Crystal & Symmetry & System & Method & Result & experiment \\
\hline
orthorhombic strontium gallate & Pnma, #62 & (101) face & r2SCAN meta-GGA & surface energy 1.2 J/m2 & - \\
Hf3Nb2B6 & Cmmm & (111) surface & r2SCAN meta-GGA & surface energy 3.0 J/m2 & - \\
rhombohedral LiTbSe2 & R-3m, #166 & - & r2SCAN meta-GGA & atomic volume 23 Å³/atom & - \\
orthorhombic Gd7Ir2Se2 & Imm2, #44 & - & r2SCAN meta-GGA & ΔEf -1.1 eV atom⁻¹ & - \\
orthorhombic BaSi6N8 & Imm2, #44 & - & r2SCAN meta-GGA & net spin moment 0.0 μB per atom & - \\
hexagonal Sc5MgIn3 & P63/mcm, #193 & (11-22) face & r2SCAN meta-GGA & work function Φ 3.8 eV & - \\
tetragonal Ti2VO4 & P4122, #91 & - & r²SCAN+U & ΔEf -2.8 eV atom⁻¹ & - \\
tetragonal lead nickel vanadate & I41cd, #110 & - & r²SCAN+U & net spin moment 0.0 μB per atom & - \\
rhombohedral Sr3LaNb3O12 & R3, #146 & (11-23) face & r²SCAN+rVV10 & surface energy 1.2 J/m2 & - \\
hexagonal ScZnIn & P-62m, #189 & - & r2SCAN meta-GGA & density 6.20 g cm⁻³; signed distance to the hull of all other phases (positive above) 68 meV atom⁻¹; D(EF) 0.17 per eV per atom & - \\
orthorhombic bismuth tungsten oxide & Pca21, #29 & - & a fit to the RPA's screening (on r²SCAN's bands) & range-separation parameter 1.35 Å⁻¹ & - \\
tetragonal ditantalum boride & I4/m, #87 & spin-paired calculation & r2SCAN meta-GGA & calculated band-gap energy 0.0 eV & Ta2B (C16 (Al2Cu type), I4/mcm): band gap = 0 eV (a metal, no gap) \\